Calculated properties

formula; case; theory; remark; mean absolute ⁷¹Ga quadrupolar coupling constant C_Q over all sites [MHz]
a-InGaZnO₄ at a low density of 4.75 g/cm³; 24 Ga atoms, defect-free, quenched sample 2; r2SCAN with semicore states; "such values missed their lab check; a learned potential made the glass"; 20.2